With r2SCAN, we obtain for Cs2Ta2Se3S3 (P3m1) (1 + 1 superlattice) an energy of formation of -1.26 eV per atom. Calculations on BaSrPt2AsP (P3m1) (superlattice with a 1 + 1 repeat) with PBE yield a calculated band gap of 0.00 eV. With r2SCAN+D3(BJ), we obtain for a nanosheet of ordered GaTe0.5Se0.5 (bilayer, 0° twist, Te at the hollow site) a lattice constant a of 3.917 Å, a mean distance to the nearest neighbour of 2.496 Å, a height between the outermost atoms of 13.10 Å and a spacing of the two layers' centres of 8.254 Å. With rev-vdW-DF2, we obtain for a sheet of GeBiSbSe4 (two layers, turned 180°, Se over Bi) (remark: doubtful) a work function of 4.78 eV. With PET-MAD-S 1.6+D3(BJ) (machine-learned potential), we obtain for CsK3Cd2Hg2Sb4 (Pm) (superlattice with a 1 + 1 repeat) a shear modulus (Hill average) of 17.27 GPa, a Young's modulus (Hill average) of 42.01 GPa and a highest zone-centre vibration of the computed cell of 167.7 cm⁻¹. With Stillinger-Weber (force field), we obtain for Hg4TeSSe2 (P3m1) (1 + 1 superlattice) a volume of 28.6 Å³ per atom. Calculations on InNaO (P4/mmm) with MACE-MPA-0 (machine-learned potential) yield a volume of 16.7 Å³ per atom. Calculations on Pb3CdSe2S2 (R-3m) (superlattice with a 4 + 4 repeat) with PBEsol yield a hole mass (harmonic mean over directions) of 0.281 m_e. Calculations on a nanosheet of BiSbSTe2 with LDA (remark: doubtful) yield an electron affinity of 5.19 eV. With PET-OMat-S (machine-learned potential), we obtain for LiMgAs (P4/nmm) a volume of 17.6 Å³ per atom. With r2SCAN+D3(BJ), we obtain for a nanosheet of ordered In0.5Ga0.5S (bilayer, parallel stacking, S over S) (remark: doubtful) an ionization potential of 6.01 eV. Calculations on TaNbCN (Pm) with LAK yield a density of states within about 0.4 eV of the Fermi level of 0.516 states/eV per atom. Calculations on a nanosheet of WSeTe (2L, θ = 180°, Te-over-hollow registry) with PBE+D3(BJ) yield a binding energy of the two layers of 0.520 J/m². With PBEsol, we obtain for FeB-type titanium monosilicide a volume of 14.5 Å³ per atom. Calculations on TiVGe2 (Immm) with PET-OMat-S (machine-learned potential) yield a volume of 15.4 Å³ per atom. Calculations on a sheet of CoTe2 (two layers, turned 180°, Te over Co) with r2SCAN yield a density of states within about 0.2 eV of the Fermi level of 0.514 states/eV per atom. Calculations on Nb6InPt (Pm-3) (superlattice with a 1 + 1 repeat) with LDA yield a density of states within about 0.4 eV of the Fermi level of 1.162 states/eV per atom. With r2SCAN, we obtain for a nanosheet of GeSb2Te4 (GST124) (remark: doubtful) an ionization potential of 4.68 eV. With WC, we obtain for Sr2CuO2Te (P4/mmm) a density of states within about 0.4 eV of the Fermi level of 0.271 states/eV per atom. Calculations on ordered Sr0.5Ca0.5H2 (P4/mmm) (superlattice with a 1 + 1 repeat) with PBE yield an energy of formation of -0.53 eV per atom. Calculations on Ba2F2BrCl (P2_1/m) (superlattice with a 2 + 2 repeat) with PBEsol yield a bulk modulus of 46 GPa. With PET-OMat-S (machine-learned potential), we obtain for TaVCN (Pmn2_1) (superlattice with a 1 + 1 repeat) a shear modulus (Hill average) of 193.4 GPa, a Young's modulus (Hill average) of 477.9 GPa, a Poisson's ratio (Hill average) of 0.235, a longitudinal speed of sound in a polycrystal of 7.271 km/s, a transverse speed of sound in a polycrystal of 4.278 km/s and an elastic Debye temperature of 652.4 K. Calculations on VSnSe2S2 (Pm) (superlattice with a 1 + 1 repeat) with r2SCAN yield a calculated band gap of 0.00 eV. With rev-vdW-DF2, we obtain for a nanosheet of PbBi2Te4 an ionization potential of 5.57 eV.